Computed values

r2SCAN run on tetragonal AgGe2Sc2 (#127) finished: density of electronic states at εF = 0.51 per eV per atom
r2SCAN+rVV10 run on rhombohedral ordered MgTe0.5S0.5 (#160) finished: shortest Mg–S distance = 2.44 Å, shortest Mg–Te distance = 2.71 Å